We ran r2SCAN+rVV10 on a C atom (in C8H23OSb2Si2; bonded to 3 H and C) of the adsorbed product of the step O-Sb(OEt)2* + Sb(SiMe3)3 → O-Sb(OEt)(Sb(SiMe3)2)* + SiMe3(OEt) (earlier: Sb(OEt)3 binds at O-H and loses OEt as EtOH) on (101)-oriented α-cristobalite SiO2 with a single-silanol surface concentration of 4.9 × 10¹⁴ cm⁻² (surface coverage 0.61 nm⁻²) (remark: the product may have lower forms) and found that its r(C-H) is 1.09 Å, its bond distance R(C–C) is 1.51 Å and its z coordinate relative to the highest non-hydrogen atom of the slab without adsorbate is 1.4 Å.

When a C atom (in C5H7O2; bonded to 3 H and C; one of 2 alike) of reacted acetylacetone (enol) (split into C5H7O2 (on Zr) and H (on O)) on clean monoclinic ZrO2(001) slab (surface coverage 0.93 nm⁻²) is calculated with r2SCAN+rVV10 (remark: the surface is metastable, as it has a lower form; other products may be lower), the r(C-H) is 1.09 Å, the bond distance R(C–C) is 1.49 Å and the z coordinate relative to the highest non-hydrogen atom of the slab without adsorbate is 2.5 Å.

When a C atom (in C4H10AlO3; bonded to 2 H, C and Al; one of 2 alike) of the adsorbed product of the step O-AlEt2* + O3 → O-AlEt(CH2CH2-OOOH)* (earlier: AlEt3 monomer binds at O-H and loses Et as C2H6) on α-Al2O3 (0001) (hydroxylated, bridging OH: 15.3 nm⁻²) (surface coverage 0.73 nm⁻²) is calculated with r2SCAN+rVV10 (remark: the product may have lower forms), the r(C-H) is 1.10 Å, the bond distance R(C–C) is 1.54 Å, the r(C-Al) is 2.01 Å and the z coordinate relative to the highest non-hydrogen atom of the slab without adsorbate is 2.7 Å.

We ran r2SCAN+rVV10 on a C atom (bonded to 2 H, N and C; one of 2 alike) of intact adsorbed trimethyl(pyrrolidino)silane on OH-terminated anatase TiO2(001) (4.7 terminal OH nm⁻²) (surface coverage 0.78 nm⁻²) (remark: the real surface's full reconstruction is left out; at best metastable, as a reacted form is lower) and found that its r(C-H) is 1.09 Å, its r(C-N) is 1.51 Å, its bond distance R(C–C) is 1.52 Å and its z coordinate relative to the highest non-hydrogen atom of the slab without adsorbate is 1.1 Å.